DFT results

r2SCAN meta-GGA predicts that kesterite-type copper magnesium tin sulfide has a magnetization M of 0.00 μB per atom.
r2SCAN meta-GGA predicts that VSi2 (vanadium disilicide) [I4/mmm, tetragonal] has a magnetization M of 0.00 μB per atom.
r2SCAN meta-GGA gives AlSrSi [P6_3/mmc, hexagonal] a magnetization M of 0.00 μB per atom.
r2SCAN meta-GGA gives ThSeS [P2_1/m, monoclinic] a magnetization M of 0.00 μB per atom.
HSE06 hybrid DFT gives TiMgN2 [Pmmn, orthorhombic] a magnetization M of 0.00 μB per atom.
r2SCAN+rVV10 predicts that CdTl2Se2 [P-3m1, trigonal] has a magnetization M of 0.00 μB per atom.
r2SCAN+rVV10 gives SbPSe3 [R3m, rhombohedral] a magnetization M of 0.00 μB per atom.
r2SCAN+rVV10 gives NbBO4 [I4_1/amd, tetragonal] a magnetization M of 0.00 μB per atom.